Simulation summary

V$_2$CuCaBa$_2$F$_{14}$ (space group C2/c) by r²SCAN+U → quadrupole coupling size (Ca) 2.31 MHz, highest NQR line (Ca) 0.464 MHz, field gradient Vzz (Cu) -17.3 ×10²¹ V/m², field gradient's asymmetry (Cu) 0.12, quadrupole coupling size (Cu) 92.1 MHz, highest NQR line (Cu) 46.1 MHz
GaY$_4$S$_2$ (space group Cmcm) by r2SCAN meta-GGA → quadrupole coupling size (S) 1.67 MHz, highest NQR line (S) 0.893 MHz